Simulation summary

water-induced Ti–O bond scission in aqueous Ti(OH)3-OTi(OH)3 (a molecular model of TiO2), 2 further explicit waters, in pure water, hydrolysis
functional: LC-ωPBE-D3(BJ)/SMD//B3LYP-D4
remark: this method missed its lab check; the metal has fewer neighbors than in many solids, so may react far more easily than its film; the metal may hold too few waters; ωB97M-V's barriers on metals are below measured ones; forms with a further bridge, which can be much lower, were left out
Gibbs energy barrier at 25 °C (largest rise from the reactants or any minimum reached first): 49.4 kJ/mol
log10 of the Eyring rate per bond in s⁻¹ (25 °C, in pure water): 4.1

a bilayer of WSiGeN4 (N-Si-N-W-N-Ge-N from the bottom) on MoSi2N4 in AbBcBbA CaAbAaC stacking, sites lettered from the bottom, anions in capitals, strained to a common lattice
functional: rev-vdW-DF2
remark: not checked against measurements
energy relative to AbBcBbA BcCaCcB stacking: -0.04 meV per unit cell
interlayer spacing between the facing atomic planes: 2.993 Å
electrostatic potential step (vacuum above minus below): -699.0 mV
interlayer shear mode of rigid layers: 16.3 cm-1
interlayer breathing mode of rigid layers: 29.2 cm-1

GaN(10-10) surface with every topmost Ga capped by one NH2 and every topmost N by one H, Ga atom (in C2H6Ga; bonded to 2 C, and to 2 N of the surface) of the adsorbed product of the step N-H* + GaMe3 → N-GaMe2* + CH4, coverage 1.01 per nm²
functional: PBEsol ΔSCF on r2SCAN+rVV10 geometries
remark: not checked against measurements; the product may have lower forms
core-level Ga 2p3/2 binding-energy shift (relative to Ga bonded to 3 C in gaseous GaMe3): -2.27 eV

free-standing HfO2 slab (parent phase: antipolar orthorhombic Pbca, orientation: (211), cation layers: 5), indexed on a 10.0 × 5.2 × 5.0 Å cell, at +1.5% biaxial strain, bare
functional: one-shot HSE06 on r2SCAN+rVV10 orbitals and geometries
remark: not checked against measurements; it may have no barrier to the lower form; only metastable
surface energy (mean of both faces, relative to the equally strained crystal): 1.31 J/m²
energy relative to the bulk monoclinic (P21/c) phase without strain: 451.8 meV per cation

a shorted capacitor of wurtzite Al0.67Sc0.33N (0001) between Mo(110) electrodes, 8 cation planes thick, ordered alloy with zigzag chains of the rarer cation, bcc Mo strained to fit the film, abrupt single-domain model, with 1/3 N removed and 1/3 O added for each outermost cation at its top interface, polarized away from the top interface
functional: r2SCAN+rVV10
remark: not checked against measurements
out-of-plane zero-field polarization of the structure in the film's middle (counted from the layered hexagonal structure): 109.0 μC/cm²
electric displacement field in the film's middle: 110.0 μC/cm²
out-of-plane strain in the film's middle (relative to the bulk at the same in-plane lattice): 0.3 %
mean out-of-plane polar cation-anion offset in the bulk: 0.50 Å

zinc-blende GaAs (space group F-43m), Cu on Ga's site, net spin 2 μB at charge 0 and 1 μB at charge -1
functional: r2SCAN
remark: depends on the cell's size; such energies were too low in their lab check
vertical emission energy if radiative (electron capture at charge 0): 0.72 eV
vertical photoionization energy (electron release from charge -1): 0.83 eV
vertical emission energy if radiative (hole capture at charge -1): 0.13 eV
vertical photoionization energy (hole release from charge 0): 0.24 eV

Al2O3 film on the As-terminated In0.5Ga0.5As(001) substrate, interstitial H (charge +1; 0.3 Å into the amorphous Al2O3 from the interface; nearest its centre are H at 0.0 Å, O at 1.0 Å and H at 2.2 Å) in a stack
functional: PBEsol on HSE06 geometries
remark: atoms' shifts narrowly missed their lab check; one small model of the interface; the alloy is an ordered stand-in; includes a wider rearrangement of the stack
initial-state O 1s binding-energy shift caused by the defect (one atom 3.6 Å from the defect's centre): 0.33 eV
initial-state As 3d binding-energy shift caused by the defect (one atom 3.6 Å from the defect's centre): 0.30 eV
initial-state As 3d binding-energy shift caused by the defect (one atom 4.0 Å from the defect's centre): 0.19 eV

alpha-Al2O3 (space group R-3c, rhombohedral), interstitial Mo atom, net spin 1 μB at charge +5 and 2 μB at charge +4
functional: DD-r2SCAN
remark: the same atoms are lower as another defect; an unsure charge correction; such values missed their lab check
relaxation energy (charge +5, from the geometry of charge +4): 1.14 eV
Huang Rhys factor (charge +5, from the geometry of charge +4): 13
effective phonon energy (charge +5, along the +5/+4 configuration coordinate): 78 meV
relaxation energy (charge +4, from the geometry of charge +5): 1.18 eV
Huang Rhys factor (charge +4, from the geometry of charge +5): 14
effective phonon energy (charge +4, along the +5/+4 configuration coordinate): 79 meV

clean NiO(100) with adsorbed O2, coverage 0.73 per nm², intact
functional: r2SCAN+rVV10
remark: no Hubbard U
shortest bond from adsorbate O to surface Ni: 1.96 Å
largest change in O-O bond length on adsorption: 0.026 Å

Ni(111) with 1.2 I per nm² on its terrace, etch step *Ni + *I → NiI(g) (the Ni is an adatom, and takes I from the terrace), 0.83 nm² cell
functional: transition-state theory on r2SCAN+rVV10
remark: not checked against measurements; the products lie above the transition state
log10 of the rate constant of crossing the barrier in s⁻¹ (25 °C): 10.6
log10 of the rate constant of crossing the barrier in s⁻¹ (250 °C): 11.4
log10 of the rate constant of crossing the barrier in s⁻¹ (600 °C): 11.9

product complex of the gas-phase ligand exchange Rh(Me-amd)(CO)2 + Si2H6 → RhH(CO)2 + CH3NC(CH3)N(CH3)SiH2SiH3, singlet; Me-amd: N,N'-dimethylacetamidinate
functional: ωB97X-D3(BJ)
Si-N distance (bond that the reaction forms): 1.76 Å
Si-N Mayer bond order (bond that the reaction forms): 1.14

Si0.5Ge0.5(100), dimers OH-terminated on Si and H-terminated on Ge, alternating sides along the row, band of the Si-O stretch of OH bonded to Si (mixed with the bend of OH bonded to Si; motion of the slab's own bonds; the lower in wavenumber of 2 such; 3 modes per cell) at the reacting site before the step O-H* + SiMe3(NMe2) → O-SiMe3* + HNMe2, 1.2 nm² cell
functional: PBEsol
remark: one random arrangement of the alloy
harmonic wavenumber (intensity-weighted mean): 782 cm-1

sodium and aluminum co-doped ZnO, hexagonal BN-like polymorph with planarity enforced, 8.33% and 8.33% of cation sites respectively, stress-free, one quasi-random Zn40Na4Al4O48 cell
functional: r2SCAN+rVV10
volume per cation site: 22.37 Å³
c/a ratio: 1.273

InN (10-10) surface, otherwise clean, reaction NH3(g) + H* → NH2* + H2(g) (exchange with a surface group; the molecule's H atom bonds to the surface group's H atom, and the rest of the molecule stays on the surface) at a surface In atom, 1.61 nm² cell
functional: r2SCAN+rVV10
zero-point correction to the activation barrier (from the adsorbed state): -0.13 eV
zero-point correction to the transition-state energy (relative to the separated reactants): -0.03 eV
zero-point correction to the adsorption energy before reaction: 0.10 eV
zero-point correction to the reaction energy (from the separated reactants to the separated products): -0.12 eV

CoSi (space group P213), I trapped at a vacancy of Co
functional: PBEsol on rescaled r2SCAN geometries
remark: not checked against measurements; the small cell strains the interstitial, raising its energy
log10 of the vacancies per host atom needed to trap half of the I (100 °C): -49.9
log10 of the vacancies per host atom needed to trap half of the I (400 °C): -27.5
log10 of the vacancies per host atom needed to trap half of the I (800 °C): -17.2

amorphous-phase Mo48Si12O40, melt-quenched
functional: r2SCAN on PBEsol geometries
remark: its elements have begun to separate, so it may depend on the cell's size; a learned potential made the glass
rough share of the projected density of states at the Fermi level (on Mo): 92 %
rough share of the projected density of states at the Fermi level (on Si): 1 %
rough share of the projected density of states at the Fermi level (on O): 7 %

decomposition of adsorbed CH2CH to adsorbed CH2 and adsorbed CH on the Rh(100) surface
functional: optB88-vdW//rev-vdW-DF2
remark: the same calculation in rev-vdW-DF2 missed its lab check
activation barrier from the adsorbed reactant: 1.06 eV

transition state for diffusion of H into the Al-terminated θ-CuAl2(001) surface, 1.4 H atoms/nm², between its most stable site on the surface and that up to 2.15 Å deep
functional: rev-vdW-DF2
vibrational frequency of H in the fixed host (lower of two modes across the path): 523 cm⁻¹
vibrational frequency of H in the fixed host (higher of two modes across the path): 1585 cm⁻¹

Pt(111) strained +1.5% biaxially
functional: RPBE
remark: the program warned about an electronic state
work function: 5.51 eV

indium gallium oxide (amorphous, 3 In per 1 Ga), O atom (bonded to 2 In and 1 Ga; 2.53 Å from the defect) at interstitial H (charge -1; as a hydroxyl; nearest metals Ga at 2.4 Å, In at 2.4 Å, In at 2.5 Å, In at 2.7 Å and In at 3.5 Å)
functional: r2SCAN
remark: such values missed their lab check; a learned potential made the glass; metals trap two of the electrons, and in HSE06 such forms are almost never as stable as charge +1; includes a lasting rearrangement of the glass; the sign means little, as η is near 1
quadrupole coupling C_Q of ¹⁷O: -4.23 MHz
field-gradient asymmetry η: 0.97

BAs (space group F-43m), C on As's site at the B core of the 90° Shockley partial, Burgers vector 1/6⟨112⟩, line along ⟨110⟩, glide plane (111), core structure: glide set, with the double-period reconstruction, one defect per 13.5 Å of line
functional: r2SCAN
distance from C to its nearest atom (at the core, charge -1): 1.67 Å
Löwdin charge of C (at the core, charge -1): -0.32 e
distance of its best site from the core's centre (charge -1): 5.3 Å
excess Voronoi volume of its best site in the clean core (charge -1): -4.8 %

SiHCl3 on the unhydroxylated, clean rutile TiO2(110) slab, coverage 0.87 per nm², intact
functional: rev-vdW-DF2//r2SCAN+rVV10
remark: not checked against measurements; depends on the slab's thickness; at best metastable, as a reacted form is lower in r2SCAN+rVV10
adsorption energy (negative if bound): -0.67 eV

low (α) cristobalite SiO2(101) with 4.9 Si-H per nm², O atom (in C5H9O2; bonded to H and C; donating an H bond to O) of reacted acetylacetone (enol) (turned into C5H9O2 (with H from the slab, on Si)), coverage 0.61 per nm²
functional: r2SCAN ΔSCF on r2SCAN+rVV10 geometries
remark: its lab check passed, but had no case like this; other products may be lower
core-level O 1s binding energy (from the vacuum level of the adsorbate-free surface, calibrated to one measured line): 538.07 eV
core-level O 1s binding-energy shift (relative to the substrate's own line): 0.34 eV
initial-state part of the O 1s shift (relative to the substrate's own line): 0.10 eV
final-state (screening) part of the O 1s shift (relative to the substrate's own line): 0.24 eV

the aqueous oxidation of the Si-C bond of Si(OSiH3)2(OH)-CH3 (a cluster model of a low-k organosilicate) by H2O2 with F⁻, 3 further explicit waters, etchant at 1 mol/L, its parts already together, multistep oxidation
functional: ωB97M-V/C-PCM//B3LYP-D4
remark: this method missed its lab check; in ωB97M-V/SMD it lies below a neighboring minimum, so is no barrier from that side
Gibbs energy of the first transition state relative to the separated reactants (Si-O forms and H transfer, 25 °C): 68.3 kJ/mol